DFT results

Nb_{Hf} in Hf3O3N2 [Cmcm] (site 8f at 0 0.14 0.56) was studied in r2SCAN with HSE06 band edges (remark: further charges may be stable), where its emission width at 300 K (hole capture at charge 0) equals 0.61 eV. Within r2SCAN with HSE06 band edges, Ba_{Sb} in BaSbO(BO3) [Pnma] is found to have an emission width at 300 K (electron capture at charge 0) of 0.62 eV.